defect chalcopyrite ZnGa2Se4 / r2SCAN+rVV10 / volume 23.7 Å³ per atom
BeRh2O4 (space group Fd-3m) / r²SCAN / density 6.90 g/cm³ / cohesive energy 5.06 eV/atom
MgPt5Si (space group P4/mmm) / r²SCAN / density 15.86 g/cm³ / energy above competing phases 11 meV/atom / cohesive energy 5.66 eV/atom / states at Fermi level 0.59 per eV per atom
CuVMo2N4 (space group P-6m2) / r²SCAN / bulk modulus 298 GPa
KNa13Ra7Ba14Hg7As14S14 (space group P3) / r²SCAN / volume 32.5 Å³ per atom
Li2W2O7 (space group P-1) / r²SCAN / net magnetic moment 0.00 μB per atom
Bi2Mn3InO11 (space group Pn-3) / HSE / formation energy -1.38 eV per atom
CuInSnSe4 (space group I-4) / r2SCAN+rVV10 / volume 26.1 Å³ per atom
Mg2SnS4 (space group P4122) / r2SCAN+rVV10 / density 3.29 g/cm³ / energy above competing phases 18 meV/atom / cohesive energy 3.93 eV/atom [experiment: Mg2SnS4 (orthorhombic, Pnma): density 3.237 g/cm³ (single crystal, calculated from X-ray cell)]
Ga2Cr5S8 (space group C2/m) / r²SCAN / density 3.83 g/cm³ / energy above competing phases 85 meV/atom / cohesive energy 3.97 eV/atom / states at Fermi level 0.26 per eV per atom
Ba3SnIr2O9 (space group P63/mmc) / HSE / theoretical least direct gap 1.50 eV
CoNi3Pt2 (space group P-1) / r²SCAN / net magnetic moment 0.85 μB per atom
Cu3S2 (space group R-3m) / r²SCAN / density 5.41 g/cm³ / energy above competing phases 33 meV/atom / cohesive energy 3.75 eV/atom / states at Fermi level 0.56 per eV per atom
Cs2Na10Pt14Cu8Zn (space group C2/m) / r²SCAN / density 9.46 g/cm³ / energy above competing phases 43 meV/atom / cohesive energy 3.82 eV/atom / states at Fermi level 0.38 per eV per atom
RbMgF3 (space group Cmcm) / r2SCAN+rVV10 / net magnetic moment 0.00 μB per atom
Y6Hf12Ga4N9 (space group C2/m) / r²SCAN / formation energy -1.35 eV per atom
Sr3Nb2O7 (space group I4/mmm) / r²SCAN / surface energy of the lowest termination of the easiest face 0.67 J/m² / work function of the lowest termination of the easiest face 2.13 eV
Y2NiGa (space group Amm2) / GGA-PBEsol / bulk modulus 72 GPa
In4Al2S9 (space group Cmc21), (010) surface / r2SCAN+rVV10 / semilocal ionisation energy 6.92 eV / semilocal electron affinity 4.75 eV
LaYS4 (space group P21) / G0W0@r2SCAN (with r2SCAN's spin-orbit coupling added) / theoretical least direct gap by G0W0 with spin-orbit coupling 2.01 eV / theoretical excess of the least direct gap over the band gap by G0W0 with spin-orbit coupling 0.76 eV
MgZr2O5 (space group C2/c) / HSE / theoretical least direct gap 6.06 eV / theoretical band gap with spin-orbit coupling 5.89 eV
Zn2Ga2S5 (space group P1), (101) surface / r²SCAN (remark: may be polar) / surface energy 0.61 J/m²
Mg12Zn3InSe16 (space group R3m), (11-20) surface / r²SCAN / surface energy 0.47 J/m²
HgIn2S4 (space group R3m) / r2SCAN+rVV10 / shear modulus 19 GPa / Young's modulus 52 GPa